DFT results

Calculations on the (100) surface of ZrPt7Si2 (I4/mmm) (6.0 Å film) with HSE06 yield a density of states within about 0.2 eV of the Fermi level of 0.347 states/eV per atom.